Simulation summary

Within HSE06, trigonal Cu₃GaBr₂Cl₄ (#157) is found to have a theoretical VBM–CBM gap of 2.74 eV.